Simulation summary

Q: What does r²SCAN give for orthorhombic BaZr4Si2 (barium zirconium silicide) [Pbcm]?
A: The mass density is 5.23 g/cm3, the energy above the convex hull of competing phases is 88 meV/atom, the cohesive energy (E_coh) is 5.50 eV per atom and the DOS at the Fermi level is 0.48 per eV per atom.

Q: What does r2SCAN+rVV10 give for orthorhombic Ni2Au2Se5 (nickel gold selenide) [Pca21]?
A: The mass density is 8.99 g/cm3, the energy above the convex hull of competing phases is 67 meV/atom, the cohesive energy (E_coh) is 3.62 eV per atom and the DOS at the Fermi level is 0.18 per eV per atom.